DFT results

compound & space group & method & remark & HfTaZr–HfTaV mixing energy (P3m1 endmembers as reference) [meV/atom] \\
\hline
Hf$_3$Ta$_3$Zr$_2$V & R3 & LDA & doubtful: it includes the strain energy of another functional's geometry & -21.64 \\